DFT results

formula & system & functional & remark & result \\
\hline
an antiparallel bilayer of CdI2-type ZnBr2 on GaSe in AbbA AcB stacking & sites lettered from the bottom, anions in capitals, strained to a common lattice & HSE06-D3(BJ) on r2SCAN+rVV10 geometries & not checked against measurements; sensitive to the layer spacing, which this method didn't relax & total energy relative to the AbbA BaC-stacked bilayer 80.40 meV per unit cell \\
a bilayer of ZrSSe (S-Zr-Se from the bottom) on GaSe midway between AbbA BaC and AbbA CbA stacking & sites lettered from the bottom, anions in capitals, strained to a common lattice & r2SCAN+rVV10 & not checked against measurements & total energy relative to the AbbA BaC-stacked bilayer 7.84 meV per unit cell; interlayer separation measured between the facing planes of atoms 3.268 Å; electrostatic potential jump from the vacuum below to the vacuum above -127.8 mV \\